r2SCAN predicts that B bound to the V vacancy in hexagonal VSi2 (P6222) (B coordinated by 4 Si and 3 V) has a Bader charge of B of -2.42 e and a Bader volume of B of 13.8 Å³. r2SCAN predicts that diffusion of interstitial B in hexagonal V2AlC (P63/mmc) (highest saddle point for diffusion in the (001) plane, B coordinated by 4 Al and 2 V) has a Bader charge of B of -2.33 e and a Bader volume of B of 17.1 Å³. r2SCAN predicts that the V_Al–B complex in cubic Mo3Al (Pm-3n) (boron with 12 Mo in its first coordination shell) has a Bader charge of B of -0.84 e and a Bader volume of B of 11.9 Å³. r2SCAN on r2SCAN+rVV10 geometries gives a B atom (in BCl2; bonded to 2 Cl, and to C of the surface) of reacted BCl3 (split into BCl2 (on C and Si) and Cl (on Si)) on 4H-SiC slab with a bare (11-20) face (θ = 0.93 nm⁻²) (remark: other products may be lower) a Bader charge of B (ground state) of 1.97 e. r2SCAN on r2SCAN+rVV10 geometries gives a B atom (in B2H5; bonded to 4 H and B) of the adsorbed product of the step B2H6 → H* + B2H5* (B2H6 dissociates at its B-H bond) on bare TiN(100) (coverage 0.86 per nm²) (remark: the product may have lower forms) a Bader charge of B (ground state) of 1.78 e, a Bader charge of B (with the core hole, counting its charge) of -0.26 e and an adsorbate's gain of Bader electrons with the core hole (which overstates the charge transfer) of 0.83. r2SCAN gives an added B atom (bonded to 2 O at 1.39 to 1.40 Å and 3 Mo at 2.27 to 2.67 Å; 1.7 Å into the amorphous SiO2 from the electrode's outer plane) at interstitial B (1.7 Å into the amorphous SiO2 from the electrode's outer plane) in a stack of amorphous SiO2 sandwiched between Mo(110) electrodes with 1.8 additional O atoms/nm² (remark: one small model of the interface; the stack has a lower, rebuilt form; includes a wider rearrangement of the stack) a Bader charge of B (ground state) of 1.21 e and a gain of electrons on the atom with a core hole (in the bands within about 1 eV of the Fermi level) of 0.25. r2SCAN (VASP) predicts that B_In at the (111) CTB in cubic InP (F-43m) (ortho-twin, in the 0 charge state) (remark: a relaxation didn't converge) has a Bader charge of B (on the site nearest the fault plane) of 0.5 e, a shortest B-P distance (on the site nearest the fault plane) of 2.090 Å, a displacement of B off its site (on the site nearest the fault plane) of 0.01 Å, a Bader charge of B (far from the fault) of 0.5 e, a shortest B-P distance (far from the fault) of 2.085 Å and a displacement of B off its site (far from the fault) of 0.01 Å. r2SCAN predicts that the V_Pt–B complex in cubic PtAl2 (Fm-3m) (boron with 8 Al in its first coordination shell) has a Bader charge of B of -3.14 e and a Bader volume of B of 25.4 Å³. r2SCAN predicts that cleavage along a (111) plane decorated with B interstitials in cubic Cu (Fm-3m) (4.52 B atoms/nm² (1 per 4 primitive surface cells), charge-neutral supercell, cleaved between atomic layers 2.06 Å apart, B on the relaxed cleavage surface) has a Bader charge of B of -0.23 e. r2SCAN predicts that B trapped at a vacancy of Si in Pd2Si (P-62m) (the lowest of the inequivalent Si sites, B next to 9 Pd) has a Bader charge of B of 0.04 e and a Bader volume of B of 7.9 Å³. r2SCAN gives interstitial B in amorphous Ru37Ta37N26 (relaxation started from the biggest holes in the network, averaged over sites) (remark: a learned potential made the glass) a Bader charge of B (at rest) of 0.44 e, a Bader volume of B (at rest) of 7.1 Å³, a magnetic moment of B (at rest) of 0 μB and a distance from B to its nearest atom (at rest) of 1.58 Å.